[PBE] Ta4NbMo3C6 (Pm) (remark: doubtful: it includes the strain energy of another functional's geometry): E_mix (ref. Ta₂Nb₂C₃ and Ta₂Mo₂C₃, both R3m) = -43.91 meV atom⁻¹
[LDA] WMoS4 (P-6m2), Sb substituting for S (next to 3 W), 1 in 16 (remark: doubtful: it includes the strain energy of another functional's geometry): substitution energy E_sub = 3.09 eV
[r²SCAN] tetragonal Al₃As₂Sb (I4̄m2), S dopant on a Sb site, 1 in every 5 substituted (remark: doubtful: it includes the strain energy of another functional's geometry): substitution energy E_sub = -0.48 eV
[r²SCAN] GaAlP2 (P3m1), Pb substituting for Al (site 2 of 3), 1 in 9 (remark: doubtful): M_tot per cell = 0.125 μ_B, max. atomic spin moment ms = 0.014 μ_B
[PBEsol] GeSiN2O (P21), neutral Si vacancy, 30-atom cell: M_tot per cell = 3.998 μ_B, max. atomic spin moment ms = 0.674 μ_B
[PBEsol] hexagonal ordered Hf₀.₅Zr₀.₅N (P6̄m2): V/N = 11.6 Å³ per atom
[PET-OMAD-S (machine-learned potential)] wurtzite indium phosphide(101̄0) surface, 14.2 Å slab: surface energy σ = 0.61 J/m² [experiment: InP (F-43m): surface energy 0.86 J/m² ((110) face, fracture surface energy)]
[r²SCAN] tetragonal ordered Ba₀.₅Sr₀.₂₅Ca₀.₂₅TiO₃ (I4/mmm) (remark: doubtful: it includes the strain energy of another functional's geometry): formation energy per atom = -3.41 eV atom⁻¹
[PBE] trigonal ZnAgCeAs₂ (P3m1), neutral Ce monovacancy, simulation box of 30 atoms: average outward relaxation of the first-neighbor shell around the defect = -0.020 Å, largest displacement magnitude among host-lattice atoms = 0.122 Å
[PBE+D3(BJ)] trigonal ordered In₀.₇₅Ga₀.₂₅Se₀.₅Te₀.₅ (P3m1): V/N = 31.3 Å³ per atom
[PBE] hexagonal LiMgP (P6̄2m): lattice parameter a = 6.548 Å, unit-cell edge length c = 3.854 Å, mass per unit volume = 2.166 g/cc, mean nearest-neighbour distance = 2.563 Å, shortest interatomic contact = 2.497 Å
[HSE06@PBE] rhombohedral PbBaSSe(112̄0) surface (R3m), 9.0 Å slab: ionization energy = 4.60 eV